r2SCAN meta-GGA gives Ba3NdRu2O9 in P63/mmc (remark: has imaginary modes; without LO-TO splitting) a highest optical phonon frequency at Γ of 793 cm⁻¹.
r2SCAN meta-GGA gives SrMg3(CO3)4 in R32 a Fröhlich coupling constant α for electrons of 7.10 and an effective LO phonon energy ħω_LO of 44 meV.
r2SCAN+U predicts that Ni4Ta2O9 in P-3c1 has a one-dimensional r.m.s. amplitude of vibration of nickel atoms at 298 K of 0.067 Å, a one-dimensional r.m.s. amplitude of vibration of tantalum atoms at 298 K of 0.059 Å and a one-dimensional r.m.s. amplitude of vibration of oxygen atoms at 298 K of 0.073 Å.
As measured, Li3GaN2 (Ia-3) has an optical gap of 4.15 eV (Li3AlN2 type, 298 K, optical absorbance and photoacoustic). r2SCAN meta-GGA predicts that lithium gallium nitride in Ia-3 has a computed E_g (direct) of 3.07 eV.